ωB97M-V/SMD//B3LYP-D4 with no outer waters run on aqueous-phase [Sr(C5H7O2)(H2O)6]+, dodecahedral, singlet, ligand bound by 2 carbonyl O; ligand, in any protonation state: acetylacetonate finished: lowest Wiberg bond order from Sr to the ligand's carbonyl O = 0.05, highest Wiberg bond order from Sr to the ligand's carbonyl O = 0.07, smallest WBI between Sr and a coordinated water molecule = 0.04, highest Wiberg bond index (WBI) between Sr and a coordinated water molecule = 0.05